Simulation summary

r2SCAN meta-GGA gives Cu2SiO4 (I41/amd, No. 141) a largest local moment of 0.68 Bohr magnetons, a μ0M of 0.00 T and an energetic preference for ferromagnetism over the lowest-lying alternative ordering of -11 meV per magnetic atom.